First-principles data

CrMn₂O₆ (space group P4₂/mnm) by r2SCAN+U -> mass density 5.12 g/cm³, formation energy ΔEcp relative to the most competing phases 14 meV/atom
TcOsLaO₆ (space group P312) by DFT-r2SCAN -> magnetic moment per atom 0.00 μB/atom
SnCuRhNi (space group F-43m) by DFT-r2SCAN -> cell volume per atom 13.9 Å^3/atom
Al₃Ta₂C₄ (space group P6₃/mmc) by DFT-PBE -> magnetic moment per atom 0.00 μB/atom
LiAl2SbO6 (space group R3) by DFT-r2SCAN -> ΔHf -2.55 eV atom⁻¹
Na₂Si₂O₅ (space group Ccc2) by DFT-PBEsol -> theoretical minimum vertical gap between the valence and conduction bands 4.52 eV
Mn₂CaSi₂ (space group I4/mmm) by DFT-r2SCAN -> largest site-resolved magnetic moment 3.47 μ_B, magnetisation μ0M 0.00 T, abs((N_↑ − N_↓)/(N_↑ + N_↓)) at EF 0.0 %, energy gain of the FM state over the most stable alternative spin configuration -191 meV per magnetic atom
Zn2FeOCl5 (space group Pmm2) by r2SCAN+U+rVV10 -> cell volume per atom 21.1 Å^3/atom